Within revTPSS, P at the N position (PN) (next to 6 Sc) in ZrSc<sub>3</sub>N<sub>4</sub> [Pm-3m, no. 221] (1 in 16) is found to have an electronic DOS in a window of about ±0.4 eV centered on the Fermi energy of 0.156 states/eV per atom.
A neutral As vacancy (site 1 of 2) in In7P2As2Sb3 [P1] (28-atom cell, from the pure elements) was studied in r2SCAN, where its E<sub>f</sub> equals 2.79 eV.